According to r2SCAN, the orthorhombic AgCrHfS4(001) surface in #74 (outermost layer Ag, subsurface Cr2S4, from the bulk band edges) has an ionization potential (IP) of 5.7 eV.